Computed values

Task: estimate the r²SCAN result for Sr2ScSnO6 (space group Fm-3m).
Answer: total DOS at the Fermi energy calculated with SOC 0.44 per eV per atom

Task: estimate the r2SCAN+rVV10 result for monoclinic PdAsSe3 (space group P2_1/m, No. 11).
Answer: ε2^inter(0.5 eV) 51, ε2^inter(0.75 eV) 33, ε2^inter(1 eV) 26, ε2^inter(1.25 eV) 17, ε2^inter(1.5 eV) 19 and ε2^inter(2 eV) 26

Q: What does r2SCAN+rVV10 give for tetragonal CuGaBr4 (space group P-42c, No. 112)?
A: The electron mass m* in the basal (ab) plane is 0.42 m₀ and the electron effective mass along the c axis is 0.45 m₀.

Task: estimate the r²SCAN result for Li4BaN2 (space group I41/amd).
Answer: calculated smallest direct band-gap energy Eg,dir 1.41 eV

Q: What does r²SCAN give for rhombohedral Na4Y3CrS8 (space group R-3m, No. 166)?
A: The average spin moment ms per Cr site including the moments it induces is 3 μB.

Task: estimate the r2SCAN+rVV10 result for LaBi2Sb (space group P4/mmm).
Answer: reflectivity for light of wavelength 450 nm 63 %, reflectivity for light of wavelength 550 nm 68 %, reflectivity for light of wavelength 633 nm 70 % and reflectivity for light of wavelength 650 nm 70 %

Task: estimate the r²SCAN result for CaCu5-type YCu5.
Answer: ε2^inter(0.5 eV) 84, ε2^inter(0.75 eV) 60, ε2^inter(1 eV) 29, ε2^inter(1.25 eV) 18, ε2^inter(1.5 eV) 11 and ε2^inter(2 eV) 9.7

Task: estimate the r²SCAN result for Sr2GaSi (space group Amm2).
Answer: EFG Vzz (Ga) -2.49 ×10²¹ V/m², gallium electric field gradient (EFG) asymmetry parameter 0.53, absolute value of eQV_zz/h at the gallium nucleus 10.3 MHz, maximum gallium nuclear quadrupole resonance (NQR) frequency 5.38 MHz, EFG Vzz (Si) 1.57 ×10²¹ V/m² and silicon electric field gradient (EFG) asymmetry parameter 0.99

Q: What does r2SCAN+U give for rhombohedral RbZn2NpCl8 (space group R-3, No. 148)?
A: The centroid of the occupied Np 5f PDOS (E_VBM = 0) is -0.26 eV, the Cl 3p electron count per atom (filled states) is 5.6 and the centroid of the occupied Cl 3p PDOS (E_VBM = 0) is -2.76 eV.

Task: estimate the r2SCAN+rVV10 result for CdZrBr6 (space group P-31c).
Answer: electron mass m* in the basal (ab) plane 2.3 m₀ and electron effective mass along the c axis 36 m₀

Q: What does r²SCAN give for rhombohedral ordered ZnSe0.25S0.75 (space group R3m, No. 160)?
A: The hole effective mass mh* in the (001) plane is 0.61 m₀ and the effective hole mass along the crystallographic c axis is 29 m₀.

Q: What does r²SCAN give for orthorhombic SrMg7Zn5 (space group Imm2, No. 44)?
A: The hyperbolic bandwidth is 0.00 eV and the interband ε2 averaged over 800–2500 nm is 63.

Q: What does r²SCAN give for NaNiUS3 (space group Cmcm)?
A: The 3d-projected local density of states at the Fermi level per eV per nickel atom is 0.51, the 6d-projected local density of states at the Fermi level per eV per uranium atom is 0.10, the 5f-projected local density of states at the Fermi level per eV per uranium atom is 0.88 and the 3p-projected local density of states at the Fermi level per eV per sulfur atom is 0.070.

Q: What does r²SCAN give for Sc6Ru2Bi (space group Immm)?
A: The colour parameter L* is 76, the CIE 1976 a* coordinate is 2, the CIE 1976 b* coordinate is 2 and the metric chroma C*ab is 2.

Task: estimate the r²SCAN result for monoclinic La3Ir2O (space group C2/c, No. 15).
Answer: theoretical density 9.51 g/cm³

Task: estimate the r2SCAN+rVV10 result for tetragonal Ba2RhInN (space group P4/mmm, No. 123).
Answer: 5d-projected local density of states at the Fermi level per eV per barium atom 0.41, 4d-projected local density of states at the Fermi level per eV per rhodium atom 0.59, 5s-projected local density of states at the Fermi level per eV per indium atom 0.058, 5p-projected local density of states at the Fermi level per eV per indium atom 0.98 and 2p-projected local density of states at the Fermi level per eV per nitrogen atom 0.29